Computed values

Triethylaluminium adsorbed on a full inhibitor layer of (dimethylamino)trimethylsilane (bound by SiMe3(NMe2) + H* → SiC3H9* + C2H7N; 0.7 per nm²) on methylated a-SiO2 (SiOCH model) with 2.8 Si-CH3 and 1.4 OH per nm² (1.45 nm² supercell) was studied in HSE06-D3(BJ)//r2SCAN+rVV10 (remark: not checked against measurements; one patch of a glass that a learned potential made; the slab may have a lower form), where its molecular adsorption energy (negative if bound) equals -0.82 eV.

the reaction ring-C6* → chain-C6* on Si-terminated PtSi(011) (axes b < a < c) (chain-C6: a chain of bare carbon atoms, ring-C6: a ring of bare carbon atoms) was studied in harmonic transition-state theory on rev-vdW-DF2 (remark: this method missed its lab check on barriers; the surface itself rearranges), where its log10 of the forward rate constant in s⁻¹ (200 °C) equals 8.9, its log10 of the forward rate constant in s⁻¹ (300 °C) equals 9.6, its log10 of the forward rate constant in s⁻¹ (400 °C) equals 10.1 and its log10 of the backward rate constant in s⁻¹ (300 °C) equals -0.6.

Ti(N(CH3)2)3 adsorbed on N/Ti-terminated TiN(100) was studied in rev-vdW-DF2, where its net Bader charge on the adsorbate equals 0.02 e, its work function change on adsorption (one adsorbate per 1.34 nm²) equals -0.50 eV and its highest harmonic wavenumber of the adsorbate equals 3011 cm-1.

a freestanding HfO2 membrane with (001) faces and 6 cation layers, derived from the polar oIII polymorph (Pca2_1) (polar axis c, each side gains 2 NH3 for every 26 Å² cell, face names follow the film's polarization when cut) was studied in HSE06 on r2SCAN+rVV10 geometries (remark: not checked against measurements; the film left that phase as it relaxed, and what it became depends on the search; sensitive to the arrangement of H; the k-mesh can miss a band edge), where its ionisation energy (polarization's positive face) equals 5.00 eV and its ionisation energy (polarization's negative face) equals 4.98 eV.

The (F_{O} + V_{O}) complex in ordered Hf0.5Zr0.5O2 (Pc) (polar orthorhombic phase, Hf and Zr in alternate (001) planes, charge 0, spin 1/2, on the O site with 2 Hf and 1 Zr at a mean 2.11 Å and the O site with 2 Hf and 2 Zr at a mean 2.19 Å, about C1 symmetry, nucleus: O with 2 Hf at 2.03 to 2.13 Å and 1 Zr at 2.17 Å, 5.0 Å from the atom with the most spin) was studied in hybrid DFT (HSE06), where its net p spin on the atom (in its PAW sphere) equals 0.003 electrons.

Within DFT (r2SCAN), the Σ11 (113)[1-10] symmetric tilt grain boundary in fcc Ir (loaded normal to the GB at 0 K, lateral dimensions fixed, 22-site bicrystal, minimum width 2.7 Å, GB spacing 13 Å, 450 eV cutoff, strain relative to the clean bicrystal length, tension positive) is found to have a normal stress (at 0% strain) of 0.3 GPa, a normal stress (at 3% strain) of 17.4 GPa, a normal stress (at 6% strain) of 30.0 GPa, a normal stress (at 7.5% strain) of 34.7 GPa and a normal stress (at 8.25% strain) of 36.6 GPa.

Within LAK + Boltzmann transport with a constant mean free path, intermetallic AuCd3 (P63cm) (crystal structure from r2SCAN) (remark: the same calculation in r2SCAN missed its lab check) is found to have an ordinary weak-field Hall coefficient at 295 K (negative if electron-like) (field along a) of 3.13 ×10⁻¹⁰ m³/C, an ordinary weak-field Hall coefficient at 295 K (negative if electron-like) (field along c) of -2.41 ×10⁻¹⁰ m³/C and an ordinary weak-field Hall coefficient at 295 K (negative if electron-like) (averaged over directions) of 1.28 ×10⁻¹⁰ m³/C.

Within ωB97M-V/SMD//B3LYP-D4, the second transition state for NH3-assisted hydrolysis of the Si–O bond in the SiO2 cluster model Si(OH)2F-OSiH3 in aqueous solution (3 further explicit waters, etchant at 1 mol/L, associative path; at this point: Si-O breaks) is found to have a Si-O Wiberg bond order (bond to the leaving group) of 0.21, an intrinsic atomic orbital charge on the central Si of 1.94 e and an intrinsic atomic orbital charge on the leaving O of -1.04 e.